Calculated properties

Calculations on the reaction Si-O + CH3OH → Si-OCH3 + H-O of one molecule with one Si-O bond in organosilicate glass (SiCOH) with CH2 as a quarter of its bridges (modelled as Si32C16O48H32) (lowest found in a search over such bonds) with r2SCAN on r2SCAN+rVV10 geometries (remark: the same calculation in r2SCAN+rVV10 missed its lab check on reaction energies; the glass is a bond-switching model) yield a reaction energy relative to the gas-phase molecule and the pristine glass (negative = exothermic) of 0.05 eV.

Calculations on the reaction Si-O + H2 → Si-H + H-O of one molecule with one Si-O bond in glassy Al2SiO5 (reaction at Si in 5-fold O coordination, cleaving a representative 1.62 Å bond to O that is linked to 1 Si and 2 Al at 93° and 132° to the cleaved bond) with r2SCAN+rVV10 (remark: not checked against measurements; a learned potential made the glass; the search is unsure in glasses with a metal) yield an energy of the pre-reaction complex relative to the gas-phase molecule and the bare glass of 0.21 eV.

Calculations on gaseous OsI (name: osmium monoiodide) with G0W0@ωB97X-D3(BJ)//ωB97X-D3(BJ) (remark: not checked against measurements) yield a binding energy of occupied level 7 counted down from the HOMO, degenerate levels counted once of 10.2 eV, a binding energy of occupied level 8 counted down from the HOMO, degenerate levels counted once of 10.4 eV, a binding energy of occupied level 9 counted down from the HOMO, degenerate levels counted once of 10.9 eV, a binding energy of occupied level 10 counted down from the HOMO, degenerate levels counted once of 11.1 eV, a binding energy of occupied level 11 counted down from the HOMO, degenerate levels counted once of 11.3 eV and a binding energy of occupied level 12 counted down from the HOMO, degenerate levels counted once of 11.7 eV.

With r2SCAN+rVV10//rev-vdW-DF2, we obtain for atomic I on Si-terminated PtSi(011) (b < a < c setting) with 17.7 Pt per nm² preadsorbed (supercell area of 1.58 nm²) (remark: the same calculation in rev-vdW-DF2 missed its lab check on clean surfaces) a surface binding energy of the adsorbate, Eb (negative if bound) of -2.92 eV and an adsorption energy difference from the bare surface (positive if weaker) of -0.04 eV.

Calculations on the gas-phase ion-pair formation e⁻ + Cu(nacnac)(NCMe) → Cu(NCMe)⁻ (as loosely held pieces) + nacnac⁺ (rearranged) + e⁻ (NCMe: acetonitrile, nacnac: N,N'-dimethyl-2,4-pentanediiminato) with PBE0-D3(BJ)//ωB97X-D3(BJ) (remark: not checked against measurements) yield a thermochemical threshold at 0 K of 7.15 eV.

With HISS, we obtain for an O vacancy with added H and F near the interface of amorphous Al2O3 on β-Ga2O3(-201) (1.1 Å deep in a-Al2O3, measured from interface 1) (remark: one site in one model; shallow levels aren't counted; its depth differs with its charge) a stable charge across the gap of β-Ga2O3 of 2 e.

Calculations on the reaction CH3CH(CH3)NC(CH3)N* → CH3C(CH3)NC(CH3)N* + H* on Al/Ni-terminated NiAl(110) precovered with 12.8 Al per nm² (0.94 nm² cell) with harmonic transition-state theory on RPBE//rev-vdW-DF2 (remark: the surface itself rearranges) yield a log10(kf/s⁻¹) at 200 °C of -3.4, a log10(kf/s⁻¹) at 300 °C of -0.6, a log10(kf/s⁻¹) at 400 °C of 1.4 and a lg(k_rev/s⁻¹) at 300 °C, site-normalised, unit coverages of 11.3.

With r²SCAN, we obtain for tantalum interstitial in amorphous Ru50Ti50 (inserted into the largest voids, then relaxed, average over sites) (remark: not checked against measurements; a learned potential made the glass) a dissolution energy relative to bulk Ta of 0.68 eV and a solution energy at the transition state of the lowest-barrier hop (bulk Ta reference) of 1.80 eV.

With RPBE//rev-vdW-DF2, we obtain for SiCH3 adsorbed on Si/Ti-terminated C54-TiSi2(131) (axes a < b < c) (remark: the same calculation in rev-vdW-DF2 missed its lab check) an E_f [CH4(g)/SiH4(g)/H2(g) reference] of -0.30 eV.

With r2SCAN-D4/SMD//B3LYP-D4, we obtain for SiF3–OSiH3 + H2O (aqueous Si–O cleavage, SiO2 cluster model) (associative route in pure H₂O, 6 explicit waters in addition to the reactants) (remark: this method missed its lab check) a G(reactant complex) − G(separated reactants) at 25 °C of 20.7 kJ mol⁻¹, a G_rel of the 1st intermediate (adduct, T = 25 °C, referenced to separated reactants) of -6.8 kJ mol⁻¹, a G(TS2) − G(separated reactants) for H transfer at 25 °C of -7.3 kJ mol⁻¹, a Gibbs free energy of the second intermediate (adduct) relative to the separated reactants at 25 °C of -11.0 kJ mol⁻¹ and a free energy of the product complex with respect to the isolated reactants at 25 °C of -2.1 kJ mol⁻¹.

With ωB97M-V//ωB97X-D3(BJ), we obtain for the pre-reaction complex of the gas-phase protolysis Nb(NH2)2F3 + NH3 → Nb(NH2)3F2 + HF (multiplicity: singlet) (remark: not checked against measurements) a 298 K enthalpy referenced to the isolated reactants of -76.7 kJ mol⁻¹.

With PBEsol on HSE06 geometries, we obtain for the (Sn_Hf–Ti_Hf) defect complex in monoclinic HfO2 (P21/c) (charge -1, spin 1/2, about C1 symmetry, nucleus: O with 1 Hf at 2.01 Å, 1 Sn at 2.02 Å and 1 Ti at 2.06 Å, 2.06 Å from the atom with the most spin) an isotropic hyperfine parameter a for ¹⁷O of -3.84 MHz, an electron–nuclear dipolar coupling constant T for ¹⁷O (A∥ = A_iso + 2T) of -0.25 MHz, a quadrupolar coupling constant χ of oxygen-17 of -2.70 MHz and a Voronoi atomic spin population ρ of 0.003 electrons.